[r2SCAN meta-GGA] elemental ruthenium (space group P6₃/mmc), Ti on one Ru site paired with Cl displaced from the center of a second, vacant Ru site, separated by 2.30 Å, their lattice sites by 2.65 Å, 2 host atoms adjacent to both, 2 Ru around Cl, 96-site supercell: d_min(Cl-Ru) = 2.34 Å, off-center displacement of Cl = 0.57 Å